Q: What does HSE06 give for the Ga_Si–H_i pair in zincblende SiGe [F-43m, No. 216] (an ordered alloy, charge -1, spin 1/2, about Cs symmetry, nucleus: H with 1 Si at 1.58 Å and 1 Ge at 1.72 Å, part of the defect, 1.58 Å from the atom with the most spin) (remark: this charge is never the stable one; probably depends on the cell's size)?
A: The isotropic component of the ¹H hyperfine tensor is -35.1 MHz, the ¹H anisotropic hyperfine constant b (A∥ = a + 2b) is 8.41 MHz, the Voronoi spin population of the atom is 0.054 electrons, the l = 0 projected spin population in the atom's PAW sphere is -0.009 electrons and the p-projected spin magnetization within the atom's PAW sphere is 0.005 electrons.

Q: What does HSE06 give for the Ga vacancy-H complex in the near-interface region of Si3N4 on polar faces of Al0.25Ga0.75N (3.2 Å into the Al0.25Ga0.75N from interface 1, the metal face, (0001), of Al0.25Ga0.75N against Si3N4) (remark: one site in one model; the defect moves or rebonds away from this site)?
A: The net spin moment, q = +4 is 0.00 μB, the distance from the H atom to its nearest bonded neighbor, N, in the +4 charge state is 1.016 Å and the partial charge of the hydrogen atom from intrinsic atomic orbitals, charge state +4 is 0.28 e.

Task: estimate the r2SCAN+rVV10 on r2SCAN geometries result for an extra Fe atom in organosilicate glass (SiCOH) with two methyl groups to three Si (charge +1, mean over cells) (remark: not checked against measurements; the glass is a bond-switching model).
Answer: migration barrier over 10 Å from the lowest-energy site 0.84 eV

Task: estimate the rev-vdW-DF2 result for the reaction MoCp(CO)(NO)* → MoCp(NO)* + CO* on Mo(321) (remark: this method missed its lab check).
Answer: reaction barrier measured from the adsorbed reactant 0.58 eV

Q: What does r2SCAN give for an In atom (with a share of the trapped electrons; neighbours O at 2.06, 2.09, 2.14 and 2.24 Å; nearest metal Zn at 3.13 Å; 2.09 Å from the defect) at an O vacancy (charge 0; the missing O was bonded to 3 In and 1 Zn; nearest metals Zn at 1.9 Å, In at 1.9 Å, In at 2.1 Å, In at 2.3 Å and Ga at 3.3 Å) in amorphous In-Ga-Zn-O (In:Ga:Zn = 2:1:3) (remark: a learned potential made the glass)?
A: The change in atomic-sphere s occupancy Δn_s (same atom, with the defect minus without) is 0.06.

Task: estimate the r2SCAN result for the O_P–Si_Ga pair in zincblende gallium monophosphide [F-43m, No. 216] (charge 0, atom: Si with 1 O at 1.62 Å and 3 P at 2.26 to 2.37 Å, part of the defect).
Answer: ground-state partial charge on silicon from Bader analysis 2.35 e

Task: estimate the r2SCAN with semicore states result for the 42 In atoms in amorphous In-Ga-Zn oxide (In:Ga:Zn = 3:1:1) (defect-free, quenched sample 7) (remark: such values missed their lab check, which had only other elements; a learned potential made the glass).
Answer: absolute indium-115 quadrupolar coupling C_Q averaged over all indium atoms 230 MHz, ¹¹⁵In QCC C_Q (mean magnitude over the 16 atoms with an oxygen coordination number of 5) 274 MHz and ¹¹⁵In QCC C_Q (mean magnitude over the 24 atoms with an oxygen coordination number of 6) 199 MHz

Task: estimate the HSE06 on r2SCAN geometries result for an O atom (bonded to 1 In and 3 Ga; 3.60 Å from the defect) at an O vacancy (charge +2; the missing O was bonded to 1 In and 2 Ga; nearest metals Ga at 2.2 Å, Ga at 2.4 Å, Ga at 2.8 Å, Ga at 2.8 Å and In at 2.9 Å) in a-In-Ga-O (cation ratio In:Ga = 1:5) (remark: such values missed their lab check; a learned potential made the glass).
Answer: oxygen-17 quadrupolar coupling C_Q -1.84 MHz